First-principles data

Sr5Sn2 (space group C2/c) / BEEF-vdW / density of states within about 0.4 eV of the Fermi level 0.566 states/eV per atom
WMoS3Se (space group P-3m1), I_Se, 1 in 6 / LDA (remark: doubtful) / net spin moment of the cell 0.002 μB / largest spin moment on one atom 0.000 μB
Ga2Se3 (space group C2/m) / r²SCAN+D3(BJ) / theoretical band gap 1.59 eV [experimental value: Ga2Se3 (phase not stated): band gap = 1.98 eV]
C40 CrSi2 (space group P6222) / r2SCAN / theoretical band gap 0.57 eV [experimental value: band gap = 0.3 eV (300 K)]
GaAl2As3 (space group Pmn21) / r2SCAN / volume 22.8 Å³ per atom
CrPd3 (space group Fmmm) / PBEsol / density of states within about 0.4 eV of the Fermi level 1.123 states/eV per atom / largest spin moment on one atom 2.939 μB
Sn7C (space group P-43m) / r²SCAN+rVV10 (remark: doubtful: it includes the strain energy of another functional's geometry) / formation energy 0.40 eV per atom
Cu3P2O8 (space group R3) / B1WC (remark: not the ground state; doubtful) / theoretical widest gap near the Fermi level 2.581 eV